DFT results

Te1 Zr2 (P6₃/mmc)
functional: r²SCAN
calculated bandgap: 0.00 eV

Cd2 Ge1 N4 Sn1 (I-4)
functional: HSE
calculated minimum vertical gap between the valence and conduction bands: 1.24 eV
calculated band gap including spin-orbit coupling: 1.24 eV